According to r2SCAN, Ag4Mg4Y3 (space group Immm) has a C11 of 73.0 GPa, a C12 of 59.9 GPa, a C13 of 53.3 GPa, a C22 of 70.5 GPa, a C23 of 43.6 GPa and a C33 of 79.2 GPa.